First-principles data

[HSE] NbAu4 [I4/mmm]: density of states within about 0.2 eV of the Fermi level = 0.379 states/eV per atom
[HSE12s] orthorhombic Co₃Mn₄Ni [No. 38] (remark: doubtful: a missing or small moment may come from starting with too little spin, or none): density of states within about 0.2 eV of the Fermi level = 0.591 states/eV per atom
[GGA-PBEsol] UNiSb [P63/mmc] (remark: doubtful: this method may have relaxed the cell to another structure than the given one): density of states within about 0.2 eV of the Fermi level = 1.464 states/eV per atom
[GGA-PBEsol] tetragonal Nb₅Pt₂ [No. 139]: density of states within about 0.2 eV of the Fermi level = 0.914 states/eV per atom, shear modulus (Hill average) = 54.98 GPa, Young's modulus (Hill average) = 151.6 GPa, elastic constant C11 = 265.7 GPa, elastic constant C12 = 193.8 GPa, elastic constant C13 = 162.5 GPa
[DFT-LDA] tetragonal Ga₂Ni₂PdRh [No. 99]: density of states within about 0.2 eV of the Fermi level = 0.748 states/eV per atom
[vdW-DF-C09] trigonal C₅CrNbSi₃ [No. 156]: density of states within about 0.2 eV of the Fermi level = 0.340 states/eV per atom, spin polarisation near the Fermi level = 18.61 %, largest spin moment on one atom = 1.319 μB
[mBEEF] InBiTe2 [C2/c]: density of states within about 0.2 eV of the Fermi level = 0.347 states/eV per atom
[r²SCAN] orthorhombic SnTaW₂ [No. 40]: density of states within about 0.2 eV of the Fermi level = 0.426 states/eV per atom
[GGA-PBEsol] Ge3Si4 [R-3m]: density of states within about 0.2 eV of the Fermi level = 0.366 states/eV per atom
[r²SCAN] tetragonal Cu₂Ir₃Ni [No. 99], on the lattice of Co3NiCu2: density of states within about 0.2 eV of the Fermi level = 0.692 states/eV per atom
[WC] alpha-WB [I41/amd]: density of states within about 0.2 eV of the Fermi level = 0.298 states/eV per atom
[DFT-LDA] tetragonal CoFe₄NiPd₂ [No. 139]: density of states within about 0.2 eV of the Fermi level = 0.922 states/eV per atom, spin polarisation near the Fermi level = -29.04 %, shear modulus (Hill average) = 94.94 GPa, Young's modulus (Hill average) = 247.9 GPa, elastic constant C11 = 384.1 GPa, elastic constant C12 = 67.24 GPa
[r²SCAN] infinite-layer CuO₂Sr [No. 123], +1.5% uniaxial strain along [001]: density of states within about 0.2 eV of the Fermi level = 0.172 states/eV per atom, mean Fermi velocity = 6.957 10⁵ m/s, energy relative to the unstrained cell = 1.510 meV/atom, uniaxial stress, positive in tension = 2.456 GPa
[r²SCAN] tetragonal AlCo₃Ta₂ [No. 123]: density of states within about 0.2 eV of the Fermi level = 0.830 states/eV per atom
[GGA-PBEsol] rhombohedral AgInS₂ [No. 166], at 8 GPa: density of states within about 0.2 eV of the Fermi level = 0.193 states/eV per atom, mean Fermi velocity = 3.838 10⁵ m/s
[DFT-LDA] monoclinic Bi₂O₆Zn [No. 5] (remark: doubtful: the average over energy may be far from the value at the Fermi level itself, and can even change the other way): density of states within about 0.2 eV of the Fermi level = 0.178 states/eV per atom
[r²SCAN-L] tetragonal FeSc₄Zn [No. 123] (remark: doubtful: the average over energy may be far from the value at the Fermi level itself, and can even change the other way): density of states within about 0.2 eV of the Fermi level = 0.901 states/eV per atom
[optB88-vdW] TiMo3 [R-3m], +1.5% biaxial strain in the (11-20) plane: density of states within about 0.2 eV of the Fermi level = 0.801 states/eV per atom, mean Fermi velocity = 5.431 10⁵ m/s
[HSE] hexagonal CaPPd [No. 194]: density of states within about 0.2 eV of the Fermi level = 0.363 states/eV per atom
[DFT-LDA] rhombohedral C₂Mo₂N₃Ti₃ [No. 160], at 5 GPa: density of states within about 0.2 eV of the Fermi level = 0.492 states/eV per atom
[r²SCAN] cubic RhRu₇ [No. 225], on the lattice of RhCo7: density of states within about 0.2 eV of the Fermi level = 0.700 states/eV per atom
[SOGGA] orthorhombic Cu₃O₅Sr₂ [No. 65]: density of states within about 0.2 eV of the Fermi level = 0.320 states/eV per atom
[HSE] monoclinic HgPbSe₂ [No. 12]: density of states within about 0.2 eV of the Fermi level = 0.061 states/eV per atom
[TM] V2FeNi5 [Cmmm]: density of states within about 0.2 eV of the Fermi level = 0.767 states/eV per atom, spin polarisation near the Fermi level = -42.38 %, largest spin moment on one atom = 1.977 μB